Calculated properties

MgFeAlTe4 (P3m1); r2SCAN; magnetization allowing for noncollinear spins: 0.00 T; ΔE = E(FM) − E(lowest order, noncollinear included): 304 meV per magnetic atom